- melt-quenched amorphous InGaZnO4 (quench rate 3 K/ps), Zn atom (bonded to 4 O at 1.89 to 2.06 Å) (the higher in coupling of 2 such), non-defective cell, melt-quench realization 4: LAK on r²SCAN geometries (remark: such values missed their lab check; a learned potential made the glass) quadrupole coupling C_Q of ⁶⁷Zn -21.5 MHz